DFT results

Compound & Space group & Functional & Result \\
\hline
NaInSnS4 & I-4, tetragonal & r2SCAN+rVV10 & m_h (∥ ab) 2.4 m_0; m_h* (∥ c) 1.2 m_0 \\
BPS4 & P222, orthorhombic & r2SCAN+rVV10 & B–S nearest-neighbor distance 1.93 Å; P–S nearest-neighbor distance 2.05 Å \\
Ag2NiMn2S6 & C2/m, monoclinic & DFT (r2SCAN) & m_e* 1.50 m_0 \\
Mg2NbPt3Sb3 & Cc, monoclinic & r2SCAN shifted to the HSE06 gap & long-wavelength limit of the optical refractive index n_∞ 4.40; electronic contribution to the dielectric constant 19.3; index of refraction at 589 nm 4.53; static electronic birefringence 0.095; Δn(589 nm) 0.346; direct optical absorption onset E_onset at 1 μm⁻¹ 0.85 eV \\
Sc4MgCu5 & P4/mmm, tetragonal & DFT (r2SCAN) & shear modulus 43.0 GPa; modulus of elasticity 111 GPa; negative ratio of transverse to axial strain 0.29; density 5.20 g/cm3; inverse volume compressibility 89.2 GPa; universal anisotropy index (5G_V/G_R + K_V/K_R − 6) 0.45 \\
Fe2Ge & P-3m1, trigonal & DFT (r2SCAN) & ΔH_f 0.04 eV per atom \\
UPd2Si2 & I4/mmm, tetragonal & DFT (r2SCAN) & EFG V_zz (Pd) 0.49 ×10²¹ V/m²; EFG asymmetry (Pd) 0.69; Pd quadrupolar coupling magnitude 7.75 MHz; highest ν_NQR(Pd) 2.16 MHz; EFG V_zz (Si) 1.13 ×10²¹ V/m²; EFG asymmetry (Si) 0.27 \\
Y3Mn2Co7 & R-3m & DFT (r2SCAN) & atomic volume 15.2 Å^3/atom \\